monoclinic Al1 Ga1 S3 (space group Cc); r2SCANh; atomic volume: 22 Å³ per atom
triclinic N4 Nb2 Ni1 (space group P-1); r2SCAN; atomic volume: 12 Å³ per atom
trigonal Cd3 O5 Te1 (space group P3121); r2SCAN+rVV10; atomic volume: 14 Å³ per atom
orthorhombic Au2 Cr1 O6 Pt1 (space group Cmcm); r2SCAN+U; atomic volume: 16 Å³ per atom
LaHfO (space group Pmma); r2SCAN+rVV10; atomic volume: 19 Å³ per atom
triclinic Ta1 Te5 Y2 (space group P-1); r2SCAN+rVV10; atomic volume: 32 Å³ per atom
NiTi2NbN5 (space group Cm); r2SCAN; atomic volume: 11 Å³ per atom
orthorhombic Ca1 Co1 In1 Si1 V4 (space group Pmma); r2SCAN; atomic volume: 17 Å³ per atom
monoclinic F8 Sb1 V1 (space group C2); r2SCAN+rVV10; atomic volume: 14 Å³ per atom
CoWBO6 (space group P321); r2SCAN+U; atomic volume: 10 Å³ per atom
orthorhombic Ge1 S3 (space group Pnma); r2SCAN+rVV10; atomic volume: 27 Å³ per atom
monoclinic Ag3 Hf1 O5 Rh1 (space group Cc); r2SCAN; atomic volume: 14 Å³ per atom